DFT results

InGaZnO₄ in a low-density amorphous state at 4.75 g/cm³, In atom (with a share of the trapped electrons; neighbours O at 2.16, 2.16, 2.32 and 2.52 Å; nearest metal Ga at 2.70 Å; 1.8 Å from the defect) at an O vacancy (charge 0; the missing O was bonded to 2 In and 1 Ga; nearest metals Ga at 1.6 Å, In at 1.8 Å, In at 2.4 Å, Ga at 3.4 Å and In at 3.6 Å) | LAK on r2SCAN geometries (remark: such values missed their lab check, which had only other elements; a learned potential made the glass) | quadrupole coupling C_Q of ¹¹⁵In 234 MHz | field-gradient asymmetry η 0.41
beta-Si₃N₄, indium interstitial defect, in the lowest form on its migration path | r2SCAN (remark: not checked against measurements) | relaxation volume (charge +1, Fermi level at the valence band top) 7.6 Å³ | relaxation volume (charge +1, Fermi level at the conduction band bottom) 9.9 Å³
WSi₂(s) formation via W(CH₃)₆(g) + 2 SiH₂I₂(g) → WSi₂(s) + 6 CH₃(g) + 4 HI(g) | ωB97M(2) with measured sublimation enthalpies and rev-vdW-DF2's formation energy of the solid (remark: the same calculation in ωB97M-V missed its lab check) | reaction enthalpy at 298 K 8.15 eV
amorphous Al₂O₃ with an areal fluorine density of 7.2 atoms/nm², etch step HBr(g) → Br (on 1 Al) + H (on 1 O) (HBr splitting its H-Br bond, starting over Al and O), 1.11 nm² cell | transition-state theory on HSE06-D3(BJ)//r2SCAN+rVV10 (remark: not checked against measurements; a lower path may exist; a surface atom is also pulled from its site; one patch of a glass that a learned potential made; the surface is metastable, as it has a lower form) | log10 of the rate of crossing the barrier in s⁻¹ (from the gas at 1 Torr, per free site, 600 °C) 4.3 | log10 of the rate constant of crossing the barrier in s⁻¹ (from the adsorbed state, 25 °C) 6.4 | log10 of the rate constant of crossing the barrier in s⁻¹ (from the adsorbed state, 250 °C) 9.3 | log10 of the rate constant of crossing the barrier in s⁻¹ (from the adsorbed state, 600 °C) 10.8
bare Ir(111), C atom (bonded to H and 2 O) of intact adsorbed HCOOH, coverage 0.98 per nm² | RPBE ΔSCF on r2SCAN+rVV10 geometries | core-level C 1s binding energy (from the Fermi level, calibrated to one measured line) 287.31 eV
amorphous multicomponent oxide with In, Ga and Zn cations in a mole ratio of 3:2:1, Zn atom (neighbours O at 1.93, 2.01, 2.09, 2.15 and 2.21 Å; nearest metal In at 3.07 Å), defect-free, quenched sample 1 | r2SCAN ΔSCF (remark: not checked against measurements; a learned potential made the glass) | core-level Zn 2p binding-energy shift (relative to its element's mean in the defect-free film) -0.10 eV
amorphous multicomponent oxide with In, Ga and Zn cations in a mole ratio of 4:1:1, Zn atom (neighbours O at 1.90, 1.97 and 2.01 Å; H at 1.65 Å; nearest metal Ga at 2.89 Å; 1.65 Å from the defect) at interstitial H (charge -1; as H on metal; nearest metals Zn at 1.7 Å, Ga at 1.7 Å, Zn at 2.3 Å, Zn at 2.7 Å and Ga at 3.1 Å) | LAK ΔSCF on r2SCAN geometries (remark: not checked against measurements; a learned potential made the glass; usually not the lowest form at this charge; without the cell's charged background, about 0.2 eV higher per unit of positive charge) | core-level Zn 2p binding-energy shift (relative to its element's mean in the defect-free film) 0.09 eV
Sc-doped anatase TiO₂ with 4 Sc substituting for Ti and 2 oxygen vacancies per 8 formula units, lowest arrangement found, stress-free, space group C2/m | PBEsol (remark: not checked against measurements; the anatase cell is partly reconstructed) | lowest zone-center optical phonon (22-atom cell, no LO-TO splitting) 75 cm-1 | highest zone-center optical phonon (22-atom cell, no LO-TO splitting) 954 cm-1
amorphous SiO2 with 4.1 OH per nm², tricarbonyl(cycloheptatriene)molybdenum adsorbed on a full inhibitor layer of (dimethylamino)trimethylsilane (bound by SiMe3(NMe2) + H* → SiC3H9* + C2H7N; 2.8 per nm²), less one molecule per cell,, 1.45 nm² cell | r2SCAN+rVV10 (remark: one patch of a glass that a learned potential made; the slab has a lower form) | shortest distance from the molecule's O to an inhibitor's H 2.53 Å | height of the precursor's Mo above the undisturbed layer's top heavy atom 1.3 Å | net Bader charge of the adsorbed molecule -0.01 e
AlN(10-10), with one F on each top Al and one H on each top N, after adsorbing 8.6 HF per nm², removal of one surface atom as NH3(g), 0.93 nm² cell | r2SCAN+rVV10 (remark: not checked against measurements; a rebuilt layer, which a real surface needn't reach; an upper bound) | removal energy (at the easiest site found, with any ligands taken from the surface) 1.73 eV
amorphous fluorinated silicon oxide (SiOF) with 7 at.% fluorine (simulation cell Si₃₆F₈O₆₈), reaction Si-F + H2 → Si-H + HF of one molecule with one Si-F bond, lowest found in a search over such bonds | r2SCAN on r2SCAN+rVV10 geometries (remark: barely checked against measurements; the glass is a bond-switching model; probably about 0.2 eV too low, to judge by coupled cluster on molecules) | transition-state energy (relative to the free gas and the empty glass) 2.56 eV
Ru self-diffusion along the Σ7 (0001) twist grain boundary in hcp Ru | RPBE (remark: the same calculation in r2SCAN missed its lab check) | activation energy including any defect formation (along [3-1-20]) 3.25 eV | activation energy including any defect formation (along [-15-40]) 3.25 eV | activation energy in the easiest direction minus the bulk's -1.65 eV
reaction Rh(hfac)(CO)2(g) + 1/2 SiH4(g) → Rh(s) + 1/2 SiH3OC(CF3)(CHC(CF3)(O))(g) + 1/2 Hhfac(g) + 2 CO(g), Hhfac: hexafluoroacetylacetone (enol), hfac: hexafluoroacetylacetonate | optB88-vdW//rev-vdW-DF2 (remark: this method missed its lab check, putting depositions too far uphill) | electronic reaction energy 1.07 eV | reaction free energy with each gas at 1 bar (200 °C) -0.11 eV | reaction free energy with each gas at 1 bar (300 °C) -0.34 eV | reaction free energy with each gas at 1 bar (400 °C) -0.57 eV
pristine CoSi₂(111) terminated by a complete Si–Co–Si triple layer, surface Si atom (bonded to 2 Co and 2 Si, and to S of the adsorbate; level with the adsorbate-free surface's top heavy atom; one of 2 alike) beside adsorbed atomic S, coverage 0.91 per nm² | RPBE ΔSCF on r2SCAN+rVV10 geometries (remark: its lab check passed, but had no case like this; a bond of the surface opens) | core-level Si 2p3/2 binding energy (from the Fermi level, calibrated to one measured line) 99.32 eV | core-level Si 2p3/2 binding-energy shift (relative to the substrate's own line) -0.17 eV
TaN (P6̄m2), oxygen atoms randomly occupying nitrogen lattice sites, 5.9 per 100 lattice sites, or 12% of the N sites | PBEsol | density 15.2 g/cm³ | volume change from the perfect crystal with as many sites (uncertain by 0.5 points or more) 0.3 %
gas-phase protolysis Rh(C2H4)2Cp + HCl → Rh(C2H4)2Cl + CpH | r2SCAN-D4//ωB97X-D3(BJ) (remark: the same calculation in ωB97M-V missed its lab check on transition metals' reaction enthalpies) | reaction enthalpy at 298 K 86.4 kJ/mol